{"compound": "Sr5Ca3N4Se", "space_group": "Cm", "method": "PET-OMat-S (machine-learned potential)", "remark": "doubtful: the cell and its end members may not have kept one structure", "mixing energy relative to Ca8N4Se and Sr8N4Se in the F-43m structure [meV per atom]": -19.90}